Simulation summary

CdMg3S3Te (P3m1) | GGA-PBEsol | harmonic average of the effective mass of holes over crystal directions: 0.450 m₀ | VRH shear modulus G: 15.29 GPa | Young's modulus E in the Hill approximation: 41.70 GPa | stiffness matrix element C11: 75.04 GPa | stiffness matrix element C12: 42.72 GPa
lanthanum iron aluminum oxide (La₂FeAlO₆) (I4/m, no. 87), +1.5% biaxial strain in the (110) plane | MACE-MPA-0 (machine-learned potential) | strain energy per atom: 4.571 meV atom⁻¹ | avg. in-plane stress (+ = tension): 4.109 GPa
ordered Hf₀.₅Ti₀.₅Si₀.₅Ge₀.₅ (Pm, no. 6) | GGA-PBEsol | cell length a: 5.168 Å | unit-cell parameter b: 3.687 Å | c lattice constant: 7.280 Å | mass per unit volume: 8.374 g/cm3 | ⟨d_NN⟩: 2.543 Å | conventional unit-cell parameter β: 110.8 °
In1 Sb1 Se1 Te2, sheet, on the lattice of BiSbSeTe2 | revTPSS (remark: doubtful) | E_vac − E_CBM: 4.49 eV